First-principles data

According to DFT (r2SCAN), amorphous Al62Si29Hf9 oxide (remark: a learned potential made the glass) has a static dielectric constant of 7.258. At the hybrid DFT (HSE06) level, S on Al's site in amorphous HfAl2O5 (remark: this method missed its lab check; a learned potential made the glass) shows a spread (1σ) across sites of the vertical defect level above E_v for charge +2 to +1 of 0.47 eV and a spread (1σ) across sites of the vertical defect level above E_v for charge 0 to +1 of 0.25 eV. According to r²SCAN+rVV10, amorphous Si58H42 at 2.048 g/cm³ (remark: a learned potential made the glass) has an average Born effective charge of H of -0.60 e and an average Born effective charge of Si of 0.44 e. At the r²SCAN+rVV10 level, amorphous Sn8Se81S11 (remark: a learned potential made the glass) shows a material density of 4.157 g cm⁻³, a Young's modulus of 12.693 GPa, an average coordination number Z of 2.173, an average bond length d_avg of 2.396 Å and a ΔE_f of 0.012 eV per atom. According to hybrid DFT (HSE06), F_O in amorphous Ga40O60 (average over sites) (remark: this method missed its lab check; a learned potential made the glass; only 2 of 6 sites gave a value) has a 0 → +1 charge transition level above the valence band top, atoms fixed in the relaxed structure of charge state 0 of 2.14 eV and an E_c − E_vert(0→+1) of 1.68 eV. At the DFT (r2SCAN) level, Co66Ta17B11Ga6 glass (remark: a learned potential made the glass) shows a material density of 10.8 g cm⁻³. At the r²SCAN+rVV10 level, amorphous Si0.52Al0.34La0.14O1.509N0.168 (remark: a learned potential made the glass; this method failed its lab check; its conductivities tend to be low) shows an Allen–Feldman thermal conductivity κ_AF at T = 600 K of 1.03 W/m-K. According to r²SCAN+rVV10, amorphous Si61Ti25Al8Zr6 oxide (remark: a learned potential made the glass) has a high-frequency relative permittivity (ε_∞) of 2.89 and a static dielectric constant of 7.05.